HSE06 hybrid DFT run on K3 N3 W1 [Cmcm] finished: calculated band-gap energy = 2.49 eV
HSE06 hybrid DFT run on N3 S3 Ti4 Zr2 [C2/c] finished: calculated band-gap energy = 0.00 eV
r2SCAN meta-GGA run on Hf1 In2 Pd4 Zr1 [P-6m2] finished: calculated band-gap energy = 0.00 eV
HSE06 hybrid DFT run on Br2 Cu2 O6 Sr2 Te1 [P2_1/c] finished: calculated band-gap energy = 3.82 eV
HSE06 hybrid DFT run on Co3 La1 Ni2 [P6/mmm] finished: calculated band-gap energy = 0.00 eV
r2SCAN+rVV10 run on Co1 Sb2 Y5 [Pnma] finished: calculated band-gap energy = 0.00 eV
HSE06 hybrid DFT run on RbPdNpSe3 [P21/m] finished: calculated band-gap energy = 0.00 eV
r2SCAN meta-GGA run on Ga1 In2 Rh2 [P4/mbm] finished: calculated band-gap energy = 0.00 eV
HSE06 hybrid DFT run on C12H8CuN5S2 [P-1] finished: calculated band-gap energy = 3.25 eV
HSE06 hybrid DFT run on Ni6 Rh2 Zn1 [C2/m] finished: calculated band-gap energy = 0.00 eV
r2SCAN meta-GGA run on Fe1 Ge2 La1 Mn1 [I-4m2] finished: calculated band-gap energy = 0.00 eV
HSE06 hybrid DFT run on Ca1 La1 O6 Sb1 Sr1 [P-1] finished: calculated band-gap energy = 5.35 eV